Computed values

Formula; Symmetry; Theory; Remark; Result
Ag2CdGeS2Se2; Fmm2, No. 42; hybrid DFT (HSE06); -; CBM effective mass 0.14 m_e
VSbO5; P4/nmm, No. 129; HSE06+D3; without LO-TO splitting; top zone-centre optical mode 1100 cm-1